First-principles data

An In atom (bonded to 6 O; 2.80 Å from the defect) at interstitial H (charge -1; as H on metal; nearest metals Ga at 1.7 Å, Ga at 1.8 Å, Ga at 2.5 Å, In at 2.8 Å and Ga at 3.2 Å) in amorphous phase of InGaZnO$_{4}$ (270 K/ps quench) was studied in LAK on r2SCAN geometries (remark: such values missed their lab check, which had only other elements; a learned potential made the glass; usually not the lowest form at this charge; includes a lasting rearrangement of the glass), where its quadrupole coupling C_Q of ¹¹⁵In equals 169 MHz.